DFT results

clean iridium (111) surface, ordered monolayer of the alcohol C10H5F17O (R-OH → RO* + ½ H2, R = 1H,1H,2H,2H-perfluorodecyl), 2.24 molecules per nm², 1 per cell; optB88-vdW on rev-vdW-DF2 geometries (remark: this kind of calculation missed its lab check; such changes were mostly too negative; noisy by about 0.05 eV); overlayer-induced change in work function ΔW: 0.14 eV
4H-SiC in P6$_{3}$mc, Cl substituting for C adjacent to vanadium substituting for Si, 4H polytype, charge 0, spin 1, on the quasi-cubic site of C and the quasi-cubic site of Si, about Cs symmetry, nucleus: Si with 4 C at 1.84 to 1.90 Å, 3.17 Å from the atom with the most spin, mean of 2 alike; HSE06; site spin magnetisation (Voronoi-cell integration): 0.005 electrons; site-projected net spin of s character (PAW sphere): 0.001 electrons; p-orbital spin population in the atom's PAW sphere: 0.002 electrons
metathesis reaction WHF$_{5}$ + SiH$_{4}$ → WH$_{2}$F$_{4}$ + SiH$_{3}$F in the gas phase; transition-state theory with Eckart tunneling on PW6B95-D3(BJ)//ωB97X-D3(BJ) (remark: not checked against measurements); log₁₀ of the rate coefficient in cm³ molecule⁻¹ s⁻¹ at 100 °C in the high-pressure limit: -17.2; log₁₀ of the rate coefficient in cm³ molecule⁻¹ s⁻¹ at 200 °C in the high-pressure limit: -16.5; log₁₀ of the rate coefficient in cm³ molecule⁻¹ s⁻¹ at 300 °C in the high-pressure limit: -16.0; log₁₀ of the rate coefficient in cm³ molecule⁻¹ s⁻¹ at 400 °C in the high-pressure limit: -15.6
clean germanium (001) surface with a 2×1 reconstruction, reaction H2Se(g) → SeH* + H* (dissociative adsorption) at the two atoms of one dimer (bare Ge and bare Ge), 2.56 nm² cell; transition-state theory on HSE06-D3(BJ)//r²SCAN+rVV10 (remark: r2SCAN+rVV10 missed its lab check on barriers); log10 of the rate constant in s⁻¹ from the adsorbed state at 300 °C: 10.5; log10 of the rate constant in s⁻¹ from the adsorbed state at 400 °C: 10.8; log10 of the rate constant in s⁻¹ from the adsorbed state at 500 °C: 11.0
amorphous indium-gallium oxide (1:2 In:Ga), O atom (bonded to 2 In and 1 Ga; 3.43 Å from the defect) at an O vacancy holding two H (charge 0; as two H on metals; the missing O was bonded to 1 In and 2 Ga; nearest metals Ga at 2.0 Å, Ga at 2.2 Å, In at 2.3 Å, Ga at 2.8 Å and Ga at 3.5 Å); r2SCAN (remark: such values missed their lab check; a learned potential made the glass); ¹⁷O QCC (C_Q): 4.67 MHz; quadrupolar asymmetry parameter η$_{Q}$: 0.33
amorphous gallium-zinc oxide (1:1 Ga:Zn), O atom (neighbours Ga at 1.93 Å (which has 4 O), Ga at 1.94 Å (4 O), Ga at 1.97 Å (4 O), Zn at 2.20 Å (4 O); 1.89 Å from the defect) at an O vacancy (charge +2; the missing O was bonded to 2 Ga and 1 Zn; nearest metals Ga at 1.7 Å, Ga at 2.0 Å, Zn at 2.3 Å, Ga at 2.6 Å and Ga at 2.7 Å); HSE06 ΔSCF on r²SCAN geometries (remark: not checked against measurements; a learned potential made the glass; without the cell's charged background, about 0.2 eV higher per unit of positive charge); O 1s binding energy relative to the average for oxygen in the defect-free film: 1.12 eV
amorphous gallium-zinc oxide (1:5 Ga:Zn), Zn atom (bonded to 4 O; 3.39 Å from the defect) at interstitial H (charge -1; as a hydroxyl; nearest metals Zn at 2.5 Å, Zn at 2.5 Å, Zn at 2.6 Å, Zn at 2.6 Å and Zn at 2.9 Å); r2SCAN (remark: not checked against measurements; a learned potential made the glass; it may ionize in a larger cell; metals trap two of the electrons, and in HSE06 such forms are almost never as stable as charge +1; includes a lasting rearrangement of the glass; without the cell's charged background, about 0.2 eV higher per unit of positive charge; with the core hole its sign may differ); Zn 1s binding energy shift without final-state effects, relative to the Zn average in the defect-free film: -0.21 eV; initial-state zinc 1s core-electron binding energy minus that of the same atom without the defect: 0.00 eV
Si DB backed by three Si atoms near the Si(001)/HfO$_{2}$ interface, 0.7 Å into the Si from interface 2, the lower (001) face of Si against HfO2, total charge 0, reaction: Si-F + H2O → Si-OH + HF; r2SCAN (remark: one path at one site in one model; an end point may not be fully relaxed; more than one step, with one saddle converged; the path dips below its start; the path dips below its end; only H's modes are counted, with one too many at the saddle; not checked against measurements); zero-point energy of the transition state minus that of the reactant state, with hydrogen: -0.092 eV; zero-point energy correction to the forward activation energy, with deuterium: -0.065 eV; zero-point energy correction to the reverse barrier for hydrogen: -0.045 eV; ΔZPE‡_rev (D): -0.032 eV; reaction ZPE change, products minus reactants, with ¹H: -0.047 eV; change in reaction energy due to zero-point energy, deuterated: -0.033 eV
wurtzite AlN, Sb substituting for N, charge +2, spin 1, about Cs symmetry, nucleus: Al with 3 N at 1.85 to 1.86 Å and 1 Sb at 2.44 Å, 2.44 Å from the atom with the most spin; HSE06; quadrupole coupling constant C$_{Q}$(²⁷Al): 11.5 MHz; electric field gradient asymmetry parameter: 0.35; site spin magnetisation (Voronoi-cell integration): 0.034 electrons; site-projected net spin of s character (PAW sphere): -0.001 electrons; p-orbital spin population in the atom's PAW sphere: 0.004 electrons; d-projected spin magnetization within the atom's PAW sphere: 0.005 electrons
rock-salt MgO, F substituting for O adjacent to a missing O atom, in the lowest form on its migration path; HSE06 (remark: the pair may not be bound; not checked against measurements); minimum principal component of the elastic dipole tensor, charge state +3, Fermi level at the valence band maximum (positive for expansion): 8.7 eV; intermediate principal double-force moment of the defect (elastic dipole, positive = expansive), charge +3, Fermi level at the top of the valence band: 11.6 eV; largest principal value of the elastic dipole tensor in charge state +3 with the Fermi level at the VBM (positive for lattice expansion): 11.6 eV
a-Si$_{2}$N$_{2}$O (1.7 NH$_{2}$ nm⁻², 3.4 OH nm⁻², 3.4 NH nm⁻²), etch step (*NH)2(*O)Si(OH) + HF(g) + NH3(g) → (*NH)2SiF(OH) + *OH + NH3(g) (HF breaking the Si-O back bond, with NH3 as the proton's relay), at the Si that starts bonded to O at 1.62, O at 1.66, N at 1.70 and N at 1.73 Å, whose 1.66 Å bond breaks, 1.18 nm² cell; r²SCAN+rVV10 (remark: its edge-sharing tetrahedra may be unusually reactive; one patch of a glass that a learned potential made; one site of one small amorphous model; the surface is metastable, as it has a lower form); E$_{HOMO}$ − E$_{vac}$ of the slab (after the step, any gaseous product desorbed): -5.87 eV; lowest unoccupied orbital energy ε$_{LUMO}$ of the slab relative to E$_{vac}$ (post-step, any volatile product removed): -1.41 eV; change in outward dipole moment per cell after the reaction step and removal of any gaseous product, relative to the surface before the step: -0.18 e Å
the reaction SiHCl3* → SiCl3* + H* on Co/Si-terminated CoSi(100) precovered with 2.6 acac per nm², 1.56 nm² cell, acac: acetylacetonate; r²SCAN+rVV10//rev-vdW-DF2 (remark: the same calculation in rev-vdW-DF2 missed its lab check on clean surfaces' barriers; a lower path may have been missed; DFT didn't follow the whole path; the slab's lower magnetic state isn't used); activation energy from the adsorbed reactant: 1.04 eV; transition-state energy relative to the gas-phase reactant: 0.48 eV
the reaction cyclo[CH(SiI2)CHCHCHCH]* → (Cp)* + SiI2* on Si/Ti-terminated C54-TiSi2(131) (axes a < b < c); harmonic transition-state theory on optB88-vdW//rev-vdW-DF2 (remark: the same calculation in rev-vdW-DF2 missed its lab check on barriers); log10(k$_{1}$/s⁻¹), forward step, T = 200 °C: 6.3; log10(k$_{1}$/s⁻¹), forward step, T = 300 °C: 7.6; log10(k$_{1}$/s⁻¹), forward step, T = 400 °C: 8.5; log10 of the reverse reaction rate per site in s⁻¹ at unit coverages and 300 °C: 0.5
SnS-type SnSiS$_{2}$ monolayer, SiS side up and SnS side down, relaxed from a polar start; PBEsol (remark: not checked against measurements; another form is lower than the polar one); VB edge position relative to E$_{vac}$ on the upper side: -5.347 eV; CBM energy referenced to the top-surface vacuum level: -4.611 eV
Mo(CO)6* dissociation into Mo(CO)5* and CO* on O-precovered Mo(321) (10.8 O/nm²), slab cell with a surface area of 1.67 nm²; rev-vdW-DF2 (remark: this method missed its lab check on clean surfaces' barriers; the layer rearranges into a higher form than its reference, and a lower one may exist; the clean surface was searched harder than the layer; it binds differently on the clean surface); E$_{TS}$(covered) − E$_{TS}$(clean), both relative to the gas phase: 5.04 eV
TaAl3 in I4/mmm, D022 structure, under a constant hydrostatic tension of 2 GPa, in tension along [001], other stresses relaxed, stress and strain counted from the hydrostatic state; PBEsol (remark: past the first instability in r2SCAN); true stress σ at a tensile strain of 15%: 25.9 GPa; true stress σ at a tensile strain of 17.5%: 27.6 GPa; true stress σ at a tensile strain of 20%: 28.7 GPa; true stress σ at a tensile strain of 22.5%: 29.3 GPa; true stress σ at a tensile strain of 25%: 29.3 GPa; true stress σ at a tensile strain of 27.5%: 29.0 GPa